Simulation summary

DFT-r2SCAN gives MnU2O2Se3 [I4/mmm] a calculated energy gap Eg in the insulating spin channel of 1.26 eV.
DFT-r2SCAN gives the 119Sn Mössbauer spectrum of Au4In3Sn [Pmm2] a Sn isomer shift δ (vs. CaSnO3 or SnO2) of 2.46 mm/s, a Mössbauer quadrupole splitting of tin of -0.45 mm/s, a Vzz(Sn) of 4.72 ×10²¹ V/m² and an EFG asymmetry parameter η at the Sn site of 0.96.